Computed values

(001)-oriented B1 scandium mononitride surface, 8.9 Å film; PW91; conduction band minimum below the vacuum level: 3.49 eV
GaIn3Se3Te, nanosheet; GGA-PBEsol (remark: doubtful); conduction band minimum below the vacuum level: 4.00 eV
rhombohedral Y2Se3 (yttrium sesquiselenide) (space group R-3m, #166), nanosheet, 2 layers; HSE03; conduction band minimum below the vacuum level: 4.56 eV
(100)-oriented monoclinic Zn5MgO6 surface (space group C2, #5), 14.5 Å film; PBE+D3(BJ); conduction band minimum below the vacuum level: 4.78 eV
(110)-oriented zircon-type hafnium orthosilicate surface, 9.3 Å film; HSE; conduction band minimum below the vacuum level: 2.98 eV
(010)-oriented orthorhombic AlInN2 surface (space group Pna2_1, #33), 13.3 Å film; PBE+D3; conduction band minimum below the vacuum level: 4.20 eV
(0001)-oriented hexagonal SiSn surface (space group P6_3/mmc, #194), 20.7 Å film, hydrogen-capped; GGA-PBE; conduction band minimum below the vacuum level: 4.11 eV
(11-20)-oriented rhombohedral Al5PAs3Sb surface (space group R3m, #160), 4.0 Å film; revTPSS; conduction band minimum below the vacuum level: 3.65 eV
α-mercury(II) iodide (space group P4_2/nmc, #137), nanosheet, 1 layer; PBE+D3(BJ); conduction band minimum below the vacuum level: 4.27 eV
monoclinic Bi2SbAsSeTe5 (space group Pm, #6), nanosheet, 2 layers; r2SCAN+rVV10 (remark: doubtful); conduction band minimum below the vacuum level: 4.53 eV
(001)-oriented rocksalt rubidium fluoride surface (space group Fm-3m, #225), 23.0 Å film; r²SCAN; conduction band minimum below the vacuum level: 0.33 eV
wurtzite CdTe (space group P63mc), (10-10) surface, 16.2 Å film; GGA-PBE; conduction band minimum below the vacuum level: 4.24 eV; vs observed: CdTe (zinc blende, F-43m): electron affinity = 4.28 eV (300 K)